C14H15NOS (Pc) by r2SCAN+rVV10 -> valence-band separation Ev1 − Ev2 0.01 eV
Zr6Co2Sn (Immm) by DFT-r2SCAN -> formation enthalpy -0.21 eV per atom
Zr2TiAu (Ama2) by DFT-r2SCAN -> computed band gap with SOC 0.00 eV
Li5MgAu6 (P2/m) by DFT-r2SCAN -> DOS at EF 0.24 per eV per atom
TbYO2Te (P21/m) by DFT-r2SCAN -> valence-band separation Ev1 − Ev2 0.22 eV
SrRhF5 (C2/c) by r2SCAN shifted to the HSE06 gap -> refractive index extrapolated to infinite wavelength 1.58, electronic dielectric constant 2.50, RI at 589 nm 1.61, Δn (long-wavelength limit) 0.100, birefringence at 589 nm 0.149, Abbe no. 21
Li2TeCl6 (P-31m) by r2SCAN+rVV10 -> valence-band hole effective mass within the ab plane 2.4 m₀, hole effective mass along c 1.2 m₀
Rh8SbTe2 (Immm) by DFT-r2SCAN -> mean Bader effective charge QB of Rh -0.18 e, mean Bader effective charge QB of Sb 0.74 e, mean Bader effective charge QB of Te 0.35 e